[r2SCAN] Mn2Te3 (P63/mcm): mean atomic volume = 26.0 A^3/atom
[r2SCAN] Ba3In2Al (P21/c): mean atomic volume = 39.3 A^3/atom
[r2SCAN] Nb2CoRh (P4/mmm): mean atomic volume = 15.1 A^3/atom
[r2SCAN] CaPtCu4 (P-6m2): mean atomic volume = 15.4 A^3/atom